{"compound": "Nb3MoO6", "space_group": "R3, #146", "method": "PET-OMat-S (machine-learned potential)", "remark": "without LO-TO splitting", "highest zone-center phonon frequency [cm-1]": 573}
{"compound": "Al4GeO8", "space_group": "C2/m, #12", "method": "DFT-LDA", "hole mass (harmonic mean over directions) [m_e]": 4.096}
{"compound": "CdAlSbSe", "space_group": "R3m, #160", "method": "r2SCAN meta-GGA", "formation energy [eV/atom]": -0.54}
{"compound": "InGa4P2Bi3", "space_group": "R3m, #160", "method": "r2SCAN meta-GGA", "volume [Å³/atom]": 28.2}